Computed values

## rhombohedral AlAsBiIn in R3m
r²SCAN+D3(BJ) results
E_f: -0.20 eV per atom

## RbKH2In2B2P4O18 in P1
RPBE results
remark: doubtful: it includes the strain energy of another functional's geometry
E_f: -1.98 eV per atom

## Ti2CuAl in P4/mmm
DFT (LDA) results
remark: doubtful: it includes the strain energy of another functional's geometry
E_f: -0.24 eV per atom

## RuIr in C2/m
DFT-PBEsol results
E_f: -0.02 eV per atom